DFT results

compound	system	method	remark	result
α-AlF₃(011̄2), 5c site	ligand transfer F* + Al(C2H5)3 → C2H5* + AlF(C2H5)2, which hands C2H5 to a top Al atom (originally bonded to 5 F), periodic surface cell, 1.92 nm² in area	rev-vdW-DF2//r²SCAN+rVV10	r2SCAN+rVV10 missed its lab check on barriers; a higher saddle may lie on the way; a lower path may exist; a more strongly bound state lies off this path; the product has a lower form	maximum energy climb along the path through desorption, from any state to a later one 2.85 eV
hydroxylated m-ZrO₂(1̄11) (4.5 bridging OH nm⁻²)	reaction O-H* + (O)2Zr(NMe2)2* → (O)3Zr(NMe2)* + HNMe2 (later ligand exchange; following O-H* + Zr(NMe2)4 → O-Zr(NMe2)3* + HNMe2 and then O-H* + O-Zr(NMe2)3* → (O)2Zr(NMe2)2* + HNMe2; the grafted Zr is bonded to four O of the surface), slab model with a 1.33 nm² lateral cell	HSE06-D3(BJ)//r²SCAN+rVV10	r2SCAN+rVV10 missed its lab check on barriers; may be largely strain; the path ends above the lowest product, and the step's own rise may be far lower	overall barrier height, largest energy difference between any state and a later, higher one, counting desorption 1.80 eV